Computed values

- monoclinic InGaS2Se (space group #8): vdW-DF2 calculated E_gap 0.00 eV
- orthorhombic Y2Pt2Zn (space group #71): HSE06 calculated E_gap 0.00 eV
- hexagonal TiZn3 (space group #194): r2SCAN electron-phonon resistivity at 300 K 29.3 micro-ohm cm
- tetragonal CuCd2GaSe4 (space group #121): PBEsol V/N 24.6 Å³/atom
- tetragonal Sc2BiO2 (space group #139): PBEsol electronic DOS in a window of about ±0.4 eV centered on the Fermi energy 0.132 states/eV per atom
- rhombohedral Si4GePt3 (space group #146): BLYP (remark: doubtful: it includes the strain energy of another functional's geometry) formation energy -0.04 eV/atom
- trigonal YSc3In2N6 (space group #156): HSE06 calculated E_gap 1.53 eV
- Fe2InPb (space group Imm2): HISS magnetic moment per atom 1.36 μB per atom